Calculated properties

DFT (PBEsol) predicts that the band of the N-C stretch of CH3 bonded to N (mixed with the C-C stretch of CH3 bonded to C; one mode per cell) at the reacting site after the step (O)2Hf(NEtMe)2* + H2O → (O)2Hf(NEtMe)(OH)* + HNEtMe (earlier: Hf(NEtMe)4 binds at O-H and loses NEtMe as HNEtMe, then the grafted group loses NEtMe as HNEtMe to another O-H) on a-SiO2 surface at a coverage of 4.1 OH/nm² (supercell cross-section 1.5 nm²) (remark: not checked against measurements; one small patch, and a learned potential made the glass; the product may have lower forms; rough, from few k-points) has an IIR per cell (in-plane, x + y) of 380 km/mol.